{"compound": "SrScPO", "space_group": "Pmc21, orthorhombic", "system": "Cl_O, 1 in 8", "method": "DFT-r2SCAN", "energy of substitution [eV]": 3.59}
{"compound": "V5RhPt4(110) slab", "space_group": "P4/mmm, tetragonal", "system": "7.6 Å film", "method": "HSE12s", "remark": "doubtful: it includes the strain energy of another functional's geometry", "γ_surf [J m⁻²]": 2.89}
{"compound": "TaWS2Se2", "space_group": "R3m, rhombohedral", "system": "Br_Se (next to 3 W), 1 in 8", "method": "DFT-r2SCAN", "remark": "doubtful: the average over energy may be far from the value at the Fermi level itself, and can even change the other way", "electronic density of states near the Fermi level (within about 0.4 eV) [states/eV per atom]": 0.363}
{"compound": "Ca4PBr5", "space_group": "C2/m", "method": "r2SCAN+SOC", "remark": "doubtful", "harmonic mean of the directional hole effective masses [m₀]": 0.926}